DFT results

With r²SCAN, we obtain for BaCaLa2Au (P4/mmm) a ρ<sub>0</sub> × λ (∥ c) of 22.29 10⁻¹⁶ Ω m². Calculations on NbSi2 (Cmcm) with HSE (remark: without LO-TO splitting) yield a highest-frequency Γ mode without LO–TO splitting of 446 cm^-1. Calculations on BeCd4Te5 (I-4) (at 2 GPa) with HSE yield a theoretical minimum direct band gap of 2.079 eV. Calculations on WCuAl<sub>4</sub> (P4/mmm) with WC yield a theoretical E<sub>g</sub> of 0.00 eV. With rVV10, we obtain for wolframite-type MgMoO4 (P2/c) (remark: doubtful) a hole eff. mass (directional harmonic avg.) of 3.021 m₀. Calculations on In4NAs3 (R3m) (-2.4% biaxial strain in the (0001) plane) with GGA-PBEsol yield a cell volume per atom of 24.0 Å3/atom. Calculations on MgZn<sub>2</sub>As<sub>2</sub> (P-3m1) with SevenNet-l3i5 (machine-learned potential) yield a cell volume per atom of 19.9 Å3/atom. With SG4, we obtain for Mg<sub>2</sub>CdHgSSe<sub>3</sub> (Amm2) a cell volume per atom of 26.3 Å3/atom. Calculations on CuGeF<sub>6</sub> (P-1) (-1.5% biaxial strain in the (001) plane) with HSE yield a theoretical E<sub>g</sub> of 4.56 eV. Calculations on Sr<sub>2</sub>SbAs<sub>5</sub> (Cm) with r²SCAN yield a ρ of 5.105 g/cm^3, an average nearest-neighbor distance of 2.651 Å, a length of lattice vector a of 12.16 Å, a b lattice parameter of 8.025 Å, a unit cell dimension c of 4.866 Å and an angle β between the conventional lattice vectors a and c of 113.0 degrees. With GGA-PBEsol, we obtain for In<sub>2</sub>Te (Cmcm) (+1% biaxial strain in the (100) plane) a lowest optical-branch frequency at the BZ center (negative for an imaginary mode) of 13.75 cm^-1. With BLYP, we obtain for MgHg2SSe2 (Cmc21) a theoretical minimum direct band gap of 0.182 eV. With HSE, we obtain for HfPd6In (P4/mmm) a lowest optical-branch frequency at the BZ center (negative for an imaginary mode) of 92.04 cm^-1. Calculations on LiTlCl2 (Cmcm) with WC yield an electron effective mass of 0.56 m₀. Calculations on Sr<sub>2</sub>SbSnBi (P2<sub>1</sub>/m) with r²SCAN (remark: without LO-TO splitting) yield a highest-frequency Γ mode without LO–TO splitting of 156 cm^-1. Calculations on Bi4S3OCl4 (P3m1) with GGA-PBEsol (remark: doubtful: it includes the strain energy of another functional's geometry) yield a formation energy of -0.70 eV atom⁻¹.